r²SCAN gives Sc3Sn4B (P-1) a volumetric mass density of 6.11 g/cm³, a formation energy with respect to competing phases of 62 meV atom⁻¹, a cohesive energy of the solid of 4.46 eV per atom and a density of states at the Fermi energy of 0.44 per eV per atom.
r2SCAN+U predicts that Cr1 O3 Sr1 (C222₁, orthorhombic) has a volumetric mass density of 5.28 g/cm³.
r²SCAN gives NiAg3 (P4/nmm) a volumetric mass density of 10.18 g/cm³, a formation energy with respect to competing phases of 66 meV atom⁻¹, a cohesive energy of the solid of 3.25 eV per atom and a density of states at the Fermi energy of 0.50 per eV per atom.
r2SCAN+U gives NiTa2O6 (P42/mnm) a volumetric mass density of 8.41 g/cm³ and a formation energy with respect to competing phases of -35 meV atom⁻¹.
r²SCAN gives Ag5 In2 La1 (R3̄m, rhombohedral) a volumetric mass density of 8.81 g/cm³, a formation energy with respect to competing phases of 67 meV atom⁻¹, a cohesive energy of the solid of 3.08 eV per atom and a density of states at the Fermi energy of 0.52 per eV per atom.
r²SCAN gives Ca1 Cu1 Mg1 Se4 V1 (R3m, rhombohedral) a volumetric mass density of 4.83 g/cm³, a formation energy with respect to competing phases of 112 meV atom⁻¹, a cohesive energy of the solid of 4.02 eV per atom and a density of states at the Fermi energy of 0.40 per eV per atom.
r²SCAN gives NiPd4 (R-3m) a volumetric mass density of 11.28 g/cm³, a formation energy with respect to competing phases of 7 meV atom⁻¹, a cohesive energy of the solid of 4.22 eV per atom and a density of states at the Fermi energy of 0.79 per eV per atom.
r²SCAN gives CrNi2Ir (Pmma) a volumetric mass density of 12.46 g/cm³, a formation energy with respect to competing phases of 71 meV atom⁻¹, a cohesive energy of the solid of 5.03 eV per atom and a density of states at the Fermi energy of 1.03 per eV per atom.
r²SCAN gives Mn3 Ni24 Si5 (Pm3̄m, cubic) a volumetric mass density of 8.32 g/cm³, a formation energy with respect to competing phases of 32 meV atom⁻¹, a cohesive energy of the solid of 4.84 eV per atom and a density of states at the Fermi energy of 0.62 per eV per atom.
r2SCAN+rVV10 gives Ag1 Bi3 (P2₁/m, monoclinic) a volumetric mass density of 9.88 g/cm³, a formation energy with respect to competing phases of 20 meV atom⁻¹, a cohesive energy of the solid of 2.68 eV per atom and a density of states at the Fermi energy of 0.17 per eV per atom.
r²SCAN gives Sc1 Si3 (I4/mmm, tetragonal) a volumetric mass density of 3.43 g/cm³, a formation energy with respect to competing phases of 166 meV atom⁻¹, a cohesive energy of the solid of 4.78 eV per atom and a density of states at the Fermi energy of 0.38 per eV per atom.
r²SCAN predicts that Co8 Ni1 Pd1 (P4/m, tetragonal) has a volumetric mass density of 9.23 g/cm³, a formation energy with respect to competing phases of 53 meV atom⁻¹, a cohesive energy of the solid of 4.62 eV per atom and a density of states at the Fermi energy of 0.86 per eV per atom.
r²SCAN gives C1 N1 Ti4 (P2₁/c, monoclinic) a volumetric mass density of 4.74 g/cm³, a formation energy with respect to competing phases of 0 meV atom⁻¹, a cohesive energy of the solid of 6.30 eV per atom and a density of states at the Fermi energy of 0.53 per eV per atom.
r²SCAN predicts that La1 Mo1 N3 (R3c, rhombohedral) has a volumetric mass density of 7.00 g/cm³, a formation energy with respect to competing phases of -7 meV atom⁻¹ and a cohesive energy of the solid of 5.88 eV per atom.
r2SCAN+rVV10 gives NbPd3Te3 (P63/mcm) a volumetric mass density of 8.28 g/cm³, a formation energy with respect to competing phases of 166 meV atom⁻¹, a cohesive energy of the solid of 4.24 eV per atom and a density of states at the Fermi energy of 0.43 per eV per atom.
r2SCAN+rVV10 predicts that Ir2 O7 V1 (Immm, orthorhombic) has a volumetric mass density of 7.97 g/cm³, a formation energy with respect to competing phases of 134 meV atom⁻¹, a cohesive energy of the solid of 5.35 eV per atom and a density of states at the Fermi energy of 0.40 per eV per atom.
r2SCAN+rVV10 predicts that Co1 In1 Ir1 S4 (I4̄2d, tetragonal) has a volumetric mass density of 6.23 g/cm³, a formation energy with respect to competing phases of 11 meV atom⁻¹ and a cohesive energy of the solid of 4.53 eV per atom.
r²SCAN gives Al1 Ba2 Bi1 O6 (Fm3̄m, cubic) a volumetric mass density of 7.50 g/cm³, a formation energy with respect to competing phases of 27 meV atom⁻¹ and a cohesive energy of the solid of 5.15 eV per atom.
r²SCAN gives WMn4SiB2 (I4/mcm) a volumetric mass density of 8.35 g/cm³, a formation energy with respect to competing phases of 130 meV atom⁻¹, a cohesive energy of the solid of 5.00 eV per atom and a density of states at the Fermi energy of 0.43 per eV per atom.
r2SCAN+rVV10 gives Ag1 Si1 Te2 (P1̄, triclinic) a volumetric mass density of 5.21 g/cm³, a formation energy with respect to competing phases of 30 meV atom⁻¹ and a cohesive energy of the solid of 3.31 eV per atom.
r²SCAN predicts that Au1 O1 Sc1 (P4/nmm, tetragonal) has a volumetric mass density of 9.18 g/cm³, a formation energy with respect to competing phases of 99 meV atom⁻¹, a cohesive energy of the solid of 5.78 eV per atom and a density of states at the Fermi energy of 0.12 per eV per atom.
r2SCAN+rVV10 gives As1 C3 Sb5 (P1̄, triclinic) a volumetric mass density of 5.59 g/cm³, a formation energy with respect to competing phases of 36 meV atom⁻¹, a cohesive energy of the solid of 4.43 eV per atom and a density of states at the Fermi energy of 0.02 per eV per atom.
r2SCAN+rVV10 gives Se6 Ta1 V2 Zr1 (P6₃, hexagonal) a volumetric mass density of 6.76 g/cm³, a formation energy with respect to competing phases of 34 meV atom⁻¹, a cohesive energy of the solid of 5.21 eV per atom and a density of states at the Fermi energy of 0.15 per eV per atom.
r2SCAN+U predicts that F5 Fe2 O2 Sc1 (P2₁/c, monoclinic) has a volumetric mass density of 3.87 g/cm³ and a formation energy with respect to competing phases of 58 meV atom⁻¹.
r2SCAN+U predicts that O2 Ti1 (P3̄m1, trigonal) has a volumetric mass density of 3.61 g/cm³. When O2 Ti1 (phase not stated) is measured, the density is 4.1 g/cm³.
r²SCAN gives As1 Co2 Mn1 (P4/nmm, tetragonal) a volumetric mass density of 7.78 g/cm³, a formation energy with respect to competing phases of 21 meV atom⁻¹, a cohesive energy of the solid of 4.12 eV per atom and a density of states at the Fermi energy of 0.56 per eV per atom.
r2SCAN+rVV10 predicts that Ga1 In1 Pb2 Te5 (Cm, monoclinic) has a volumetric mass density of 6.61 g/cm³, a formation energy with respect to competing phases of 44 meV atom⁻¹, a cohesive energy of the solid of 3.11 eV per atom and a density of states at the Fermi energy of 0.06 per eV per atom.
r2SCAN+rVV10 gives Ir1 Pt2 Te6 (P3̄m1, trigonal) (nonmagnetic calculation) a volumetric mass density of 10.09 g/cm³, a cohesive energy of the solid of 4.28 eV per atom and a density of states at the Fermi energy of 0.218 per eV per atom.
r²SCAN gives InGa5N4 (P3m1) a volumetric mass density of 6.39 g/cm³ and a formation energy with respect to competing phases of 25 meV atom⁻¹.
r2SCAN+rVV10 gives Hf1 Sb1 Se6 Si1 (P2₁/c, monoclinic) (nonmagnetic calculation) a volumetric mass density of 5.64 g/cm³, a cohesive energy of the solid of 4.13 eV per atom and a density of states at the Fermi energy of 0.156 per eV per atom.
r2SCAN+rVV10 predicts that Ag1 P3 Ru2 (P2₁/m, monoclinic) has a volumetric mass density of 7.59 g/cm³, a formation energy with respect to competing phases of 83 meV atom⁻¹, a cohesive energy of the solid of 5.01 eV per atom and a density of states at the Fermi energy of 0.17 per eV per atom.
r²SCAN gives Ba1 Cu4 N2 (P1̄, triclinic) a volumetric mass density of 6.62 g/cm³, a formation energy with respect to competing phases of 135 meV atom⁻¹, a cohesive energy of the solid of 4.04 eV per atom and a density of states at the Fermi energy of 0.27 per eV per atom.